First-principles data

CaSO₄·2H₂O gypsum | r2SCAN+rVV10 | mean force-constant self-term for Ca: 136 N/m | mean force-constant self-term for H: 272 N/m | mean force-constant self-term for S: 1252 N/m | mean force-constant self-term for O: 432 N/m
Rb₃BS₃ (space group P2₁/c, #14) | r2SCAN+rVV10 | mean force-constant self-term for Rb: 32 N/m | mean force-constant self-term for B: 278 N/m | mean force-constant self-term for S: 134 N/m
Tb₂Ti₂O₅S₂ (space group I4/mmm, #139) | r2SCAN meta-GGA | mean force-constant self-term for Tb: 181 N/m | mean force-constant self-term for Ti: 345 N/m | mean force-constant self-term for O: 191 N/m | mean force-constant self-term for S: 130 N/m
CaFeGaO₄ (space group Cmcm, #63) | r2SCAN+U | mean force-constant self-term for Ca: 147 N/m | mean force-constant self-term for Fe: 322 N/m | mean force-constant self-term for Ga: 341 N/m | mean force-constant self-term for O: 210 N/m
Nb₄NiP (space group P4/mcc, #124) | r2SCAN meta-GGA | mean force-constant self-term for Nb: 174 N/m | mean force-constant self-term for Ni: 191 N/m | mean force-constant self-term for P: 190 N/m
MgAu₂F₈ (space group P2₁/c, #14) | r2SCAN meta-GGA | mean force-constant self-term for Mg: 162 N/m | mean force-constant self-term for Au: 573 N/m | mean force-constant self-term for F: 157 N/m
Na₄SnSe₄ (space group P-42₁c, #114) | r2SCAN+rVV10 | mean force-constant self-term for Na: 32 N/m | mean force-constant self-term for Sn: 205 N/m | mean force-constant self-term for Se: 88 N/m
CuPtPS₂ (space group Cmc2₁, #36) | r2SCAN meta-GGA | mean force-constant self-term for Cu: 88 N/m | mean force-constant self-term for Pt: 305 N/m | mean force-constant self-term for P: 263 N/m | mean force-constant self-term for S: 184 N/m